Computed values

We ran rev-vdW-DF2 on the (010) surface of Rb3LuF6 [C2/m] (9.9 Å film) and found that its calculated energy gap is 4.13 eV.
We ran HSE06 on Cd3Hg2Se2Te3 [Cm] and found that its calculated energy gap is 0.68 eV.
We ran HSE03 on Nb4Ti [I4/m] and found that its calculated energy gap is 0.00 eV.
We ran r2SCAN on the (11-20) surface plane of HgCd2MgTe4 [P3m1] (d_slab = 4.6 Å) and found that its calculated energy gap is 2.55 eV.
We ran rMS-RPBEl on the (110) surface of Ti2WAl [P4/mmm] (6.8 Å film) and found that its calculated energy gap is 0.00 eV.
When the (100) surface plane of Zn2WTi5 [I4/mmm] (d_slab = 11.3 Å) is calculated with HSE06, the calculated energy gap is 0.00 eV.
When Mn2WSi [Fm-3m] is calculated with HSE06, the calculated energy gap is 0.00 eV.
When an atomically thin sheet of Pt4HfS2Se8 [Cm] (layer number N = 1) is calculated with HSEsol, the calculated energy gap is 1.36 eV.
When ordered Sc0.75Ga0.25N [C2/m] is calculated with HSE06, the calculated energy gap is 1.64 eV.
When the (10-10) surface of Hf2VN3 [P-3m1] (8.1 Å film) is calculated with HSE12+SOC (remark: doubtful), the calculated energy gap is 0.00 eV.
We ran r2SCAN on Hg2As3Br [C2/c] and found that its calculated energy gap is 1.20 eV.
We ran PBEsol+D3(BJ) on the (100) surface plane of CaSrGe [P4/nmm] (d_slab = 7.3 Å) and found that its calculated energy gap is 0.00 eV.
We ran HSE12 on InCo4O8 [F-43m] (remark: doubtful: the run may have ended in a false, metastable or unconverged electronic or spin state) and found that its calculated energy gap is 0.00 eV.
We ran mTASK on AlNaSe2 [I4/mcm] and found that its calculated energy gap is 5.03 eV.
When the (11-20) surface plane of ordered Ge0.5Si2.5C [P3m1] (d_slab = 6.7 Å) is calculated with WC (remark: doubtful: the gap is so narrow that the bands may be crossed or inverted), the calculated energy gap is 0.03 eV.
We ran PBEsol0 on BeSiP2 [Pmn21] and found that its calculated energy gap is 1.59 eV.
We ran r2SCAN on the (10-10) surface plane of PtMnF6 [R-3] (d_slab = 6.0 Å) (remark: not the ground state; doubtful: the gap is so narrow that the bands may be crossed or inverted) and found that its calculated energy gap is 0.03 eV.
When LaLi2NaP2 [P-3m1] is calculated with HSE06, the calculated energy gap is 1.20 eV.
When Hf3P [Cmcm] is calculated with WC, the calculated energy gap is 0.00 eV.
When the (11-20) surface plane of WCoP2 [P63/mmc] (d_slab = 4.9 Å) is calculated with r2SCAN, the calculated energy gap is 0.00 eV.
We ran HSE06 on the (001) surface plane of WNb2 [I4/mmm] (d_slab = 19.4 Å) and found that its calculated energy gap is 0.00 eV.
When the (100) surface plane of NiCr5S8 [P-1] (d_slab = 10.1 Å) is calculated with HSE06 (remark: not the ground state; doubtful), the calculated energy gap is 0.39 eV.
When Mg5TiIr6 [Immm] is calculated with r²SCAN+D3(BJ), the calculated energy gap is 0.00 eV.
We ran LDA on the (11-20) surface of Zr2AlC [R-3m] (8.2 Å film) and found that its calculated energy gap is 0.00 eV.